Calculated properties

With DFT (r2SCAN), we obtain for Cr4Mn in C2/m a 44 component of the elastic stiffness tensor in Voigt notation of 80.7 GPa, a 55 component of the elastic stiffness tensor in Voigt notation of 25.8 GPa, a 66 component of the elastic stiffness tensor in Voigt notation of 81.8 GPa, a 15 component of the elastic stiffness tensor in Voigt notation of -24.5 GPa, a 25 component of the elastic stiffness tensor in Voigt notation of 37.8 GPa and a 35 component of the elastic stiffness tensor in Voigt notation of -17.3 GPa.
Calculations on Pd₆Cu₅Te in Immm with DFT (r2SCAN) yield a 44 component of the elastic stiffness tensor in Voigt notation of 75.6 GPa, a 55 component of the elastic stiffness tensor in Voigt notation of 47.3 GPa and a 66 component of the elastic stiffness tensor in Voigt notation of 83.0 GPa.
With DFT (r2SCAN), we obtain for Nb₃Si₂ in P4/mbm a 11 component of the elastic stiffness tensor in Voigt notation of 365 GPa, a 12 component of the elastic stiffness tensor in Voigt notation of 142 GPa, a 13 component of the elastic stiffness tensor in Voigt notation of 127 GPa, a 33 component of the elastic stiffness tensor in Voigt notation of 316 GPa, a 44 component of the elastic stiffness tensor in Voigt notation of 138 GPa and a 66 component of the elastic stiffness tensor in Voigt notation of 122 GPa.
With DFT (r2SCAN), we obtain for Sc₂RhSn₆ in Cmmm a 11 component of the elastic stiffness tensor in Voigt notation of 126 GPa, a 12 component of the elastic stiffness tensor in Voigt notation of 43.7 GPa, a 13 component of the elastic stiffness tensor in Voigt notation of 72.7 GPa, a 22 component of the elastic stiffness tensor in Voigt notation of 115 GPa, a 23 component of the elastic stiffness tensor in Voigt notation of 45.2 GPa and a 33 component of the elastic stiffness tensor in Voigt notation of 110 GPa.
With DFT (r2SCAN), we obtain for LaMgPd₄In₂ in R3̄m a 11 component of the elastic stiffness tensor in Voigt notation of 152 GPa, a 12 component of the elastic stiffness tensor in Voigt notation of 89.0 GPa, a 13 component of the elastic stiffness tensor in Voigt notation of 75.9 GPa, a 33 component of the elastic stiffness tensor in Voigt notation of 103 GPa, a 44 component of the elastic stiffness tensor in Voigt notation of 22.2 GPa and a 14 component of the elastic stiffness tensor in Voigt notation of -6.8 GPa.
With r²SCAN+rVV10, we obtain for (O₂)BiF₆ in P1̄ a 44 component of the elastic stiffness tensor in Voigt notation of 11.5 GPa, a 55 component of the elastic stiffness tensor in Voigt notation of 10.4 GPa, a 66 component of the elastic stiffness tensor in Voigt notation of 10.9 GPa, a 14 component of the elastic stiffness tensor in Voigt notation of -3.3 GPa, a 15 component of the elastic stiffness tensor in Voigt notation of -1.5 GPa and a 16 component of the elastic stiffness tensor in Voigt notation of 4.0 GPa.
Calculations on SmRu₂P₂ in I4/mmm with DFT (r2SCAN) yield a 11 component of the elastic stiffness tensor in Voigt notation of 340 GPa, a 12 component of the elastic stiffness tensor in Voigt notation of 135 GPa, a 13 component of the elastic stiffness tensor in Voigt notation of 86.1 GPa, a 33 component of the elastic stiffness tensor in Voigt notation of 175 GPa, a 44 component of the elastic stiffness tensor in Voigt notation of 93.5 GPa and a 66 component of the elastic stiffness tensor in Voigt notation of 159 GPa.
With DFT (r2SCAN), we obtain for Na₆P₄O₁₀·4H₂O in P1̄ a 45 component of the elastic stiffness tensor in Voigt notation of 0.8 GPa, a 46 component of the elastic stiffness tensor in Voigt notation of 0.6 GPa and a 56 component of the elastic stiffness tensor in Voigt notation of 1.4 GPa.
With DFT (r2SCAN), we obtain for SmAuSn in P63mc a 11 component of the elastic stiffness tensor in Voigt notation of 156 GPa, a 12 component of the elastic stiffness tensor in Voigt notation of 78.2 GPa, a 13 component of the elastic stiffness tensor in Voigt notation of 48.3 GPa, a 33 component of the elastic stiffness tensor in Voigt notation of 115 GPa and a 44 component of the elastic stiffness tensor in Voigt notation of 55.6 GPa.
With DFT (r2SCAN), we obtain for La₂CuSn in P2₁/m a 11 component of the elastic stiffness tensor in Voigt notation of 92.1 GPa, a 12 component of the elastic stiffness tensor in Voigt notation of 31.2 GPa, a 13 component of the elastic stiffness tensor in Voigt notation of 36.8 GPa, a 22 component of the elastic stiffness tensor in Voigt notation of 92.0 GPa, a 23 component of the elastic stiffness tensor in Voigt notation of 40.1 GPa and a 33 component of the elastic stiffness tensor in Voigt notation of 72.9 GPa.
With r²SCAN+rVV10, we obtain for MnGeSe₃ in P2₁/m a 44 component of the elastic stiffness tensor in Voigt notation of 6.7 GPa, a 55 component of the elastic stiffness tensor in Voigt notation of 10.8 GPa, a 66 component of the elastic stiffness tensor in Voigt notation of 39.9 GPa, a 15 component of the elastic stiffness tensor in Voigt notation of 0.2 GPa, a 25 component of the elastic stiffness tensor in Voigt notation of 0.0 GPa and a 35 component of the elastic stiffness tensor in Voigt notation of 0.3 GPa.
Calculations on C₈H₆CdClN₃O₃S in P2₁ with r²SCAN+rVV10 yield a 44 component of the elastic stiffness tensor in Voigt notation of 1.8 GPa, a 55 component of the elastic stiffness tensor in Voigt notation of 30.9 GPa, a 66 component of the elastic stiffness tensor in Voigt notation of 8.7 GPa, a 15 component of the elastic stiffness tensor in Voigt notation of 13.1 GPa, a 25 component of the elastic stiffness tensor in Voigt notation of 4.1 GPa and a 35 component of the elastic stiffness tensor in Voigt notation of 18.6 GPa.
With DFT (r2SCAN), we obtain for TiIrZnAl in F-43m a 11 component of the elastic stiffness tensor in Voigt notation of 204 GPa, a 12 component of the elastic stiffness tensor in Voigt notation of 175 GPa and a 44 component of the elastic stiffness tensor in Voigt notation of 121 GPa.
With r²SCAN+U, we obtain for Mn₃VO₈ in Cmc2₁ a 44 component of the elastic stiffness tensor in Voigt notation of 72.8 GPa, a 55 component of the elastic stiffness tensor in Voigt notation of 57.6 GPa and a 66 component of the elastic stiffness tensor in Voigt notation of 93.1 GPa.
With DFT (r2SCAN), we obtain for Nb₅Pd₄P₄ in I4/m a 11 component of the elastic stiffness tensor in Voigt notation of 296 GPa, a 12 component of the elastic stiffness tensor in Voigt notation of 125 GPa, a 13 component of the elastic stiffness tensor in Voigt notation of 167 GPa, a 33 component of the elastic stiffness tensor in Voigt notation of 321 GPa, a 44 component of the elastic stiffness tensor in Voigt notation of 94.4 GPa and a 66 component of the elastic stiffness tensor in Voigt notation of 56.8 GPa.
With DFT (r2SCAN), we obtain for ScZrAs₂ in I4₁/amd a 11 component of the elastic stiffness tensor in Voigt notation of 263 GPa, a 12 component of the elastic stiffness tensor in Voigt notation of 35.6 GPa, a 13 component of the elastic stiffness tensor in Voigt notation of 35.2 GPa, a 33 component of the elastic stiffness tensor in Voigt notation of 250 GPa, a 44 component of the elastic stiffness tensor in Voigt notation of 47.7 GPa and a 66 component of the elastic stiffness tensor in Voigt notation of 49.6 GPa.
Calculations on C₃H₄N₄ in P1̄ with r²SCAN+rVV10 yield a 24 component of the elastic stiffness tensor in Voigt notation of -1.0 GPa, a 25 component of the elastic stiffness tensor in Voigt notation of -6.7 GPa, a 26 component of the elastic stiffness tensor in Voigt notation of 10.1 GPa, a 34 component of the elastic stiffness tensor in Voigt notation of 0.3 GPa, a 35 component of the elastic stiffness tensor in Voigt notation of -3.0 GPa and a 36 component of the elastic stiffness tensor in Voigt notation of -1.8 GPa.
With DFT (r2SCAN), we obtain for PtAg4Au3 in C2/m a 44 component of the elastic stiffness tensor in Voigt notation of 35.5 GPa, a 55 component of the elastic stiffness tensor in Voigt notation of 31.5 GPa, a 66 component of the elastic stiffness tensor in Voigt notation of 29.4 GPa, a 15 component of the elastic stiffness tensor in Voigt notation of 12.0 GPa, a 25 component of the elastic stiffness tensor in Voigt notation of -6.8 GPa and a 35 component of the elastic stiffness tensor in Voigt notation of -8.7 GPa.
Calculations on C₂₀H₁₆Cl₂N₄O₈Pt in P1̄ with r²SCAN+rVV10 yield a 24 component of the elastic stiffness tensor in Voigt notation of 4.7 GPa, a 25 component of the elastic stiffness tensor in Voigt notation of 4.3 GPa, a 26 component of the elastic stiffness tensor in Voigt notation of 8.1 GPa, a 34 component of the elastic stiffness tensor in Voigt notation of 5.0 GPa, a 35 component of the elastic stiffness tensor in Voigt notation of -4.4 GPa and a 36 component of the elastic stiffness tensor in Voigt notation of 2.5 GPa.
Calculations on InTe2Se in P21/m with r²SCAN+rVV10 yield a 11 component of the elastic stiffness tensor in Voigt notation of 52.3 GPa, a 12 component of the elastic stiffness tensor in Voigt notation of 47.3 GPa, a 13 component of the elastic stiffness tensor in Voigt notation of 11.4 GPa, a 22 component of the elastic stiffness tensor in Voigt notation of 66.5 GPa, a 23 component of the elastic stiffness tensor in Voigt notation of 11.1 GPa and a 33 component of the elastic stiffness tensor in Voigt notation of 76.5 GPa.
Calculations on alpha-TiNI in Pmmn with r²SCAN+rVV10 yield a 44 component of the elastic stiffness tensor in Voigt notation of 12.5 GPa, a 55 component of the elastic stiffness tensor in Voigt notation of 15.1 GPa and a 66 component of the elastic stiffness tensor in Voigt notation of 78.2 GPa.
Calculations on pyrargyrite (Ag₃SbS₃) with DFT (r2SCAN) yield a 11 component of the elastic stiffness tensor in Voigt notation of 44.9 GPa, a 12 component of the elastic stiffness tensor in Voigt notation of 26.3 GPa, a 13 component of the elastic stiffness tensor in Voigt notation of 26.3 GPa, a 33 component of the elastic stiffness tensor in Voigt notation of 31.1 GPa, a 44 component of the elastic stiffness tensor in Voigt notation of 8.5 GPa and a 14 component of the elastic stiffness tensor in Voigt notation of -4.9 GPa. In the lab, it shows a C11 of 52.7 GPa (pyrargyrite, single crystal), a C12 of 26.3 GPa (pyrargyrite, single crystal), a C13 of 28 GPa (pyrargyrite, single crystal), a C33 of 35.6 GPa (pyrargyrite, single crystal) and a C44 of 11.6 GPa (pyrargyrite, single crystal).
Calculations on C₁₂H₂₂Er₂O₂₃ in P1 with r²SCAN+rVV10 yield a 24 component of the elastic stiffness tensor in Voigt notation of -0.5 GPa, a 25 component of the elastic stiffness tensor in Voigt notation of 3.6 GPa, a 26 component of the elastic stiffness tensor in Voigt notation of 0.2 GPa, a 34 component of the elastic stiffness tensor in Voigt notation of -2.4 GPa, a 35 component of the elastic stiffness tensor in Voigt notation of 9.9 GPa and a 36 component of the elastic stiffness tensor in Voigt notation of 0.2 GPa.
Calculations on C₁₄H₁₈F₆N₂O₂ in P1̄ with r²SCAN+rVV10 yield a 45 component of the elastic stiffness tensor in Voigt notation of 2.6 GPa, a 46 component of the elastic stiffness tensor in Voigt notation of -2.8 GPa and a 56 component of the elastic stiffness tensor in Voigt notation of -4.5 GPa.